{"formula": "Li2O6SbTa", "sg": "No. 148", "xc": "MACE-MPA-0 (machine-learned potential)", "softest optical mode frequency at q = 0 (negative if unstable) [cm^-1]": -73.91}
{"formula": "PtCuAl3 intermetallic", "sg": "No. 156", "xc": "PBE", "softest optical mode frequency at q = 0 (negative if unstable) [cm^-1]": 108.0}
{"formula": "vanadium cobalt silicide (VCoSi)", "sg": "No. 216", "xc": "PET-OMat-S (machine-learned potential)", "softest optical mode frequency at q = 0 (negative if unstable) [cm^-1]": 295.8}
{"formula": "Ge2Si4W3", "sg": "No. 12", "xc": "MACE-MPA-0 (machine-learned potential)", "softest optical mode frequency at q = 0 (negative if unstable) [cm^-1]": 125.9}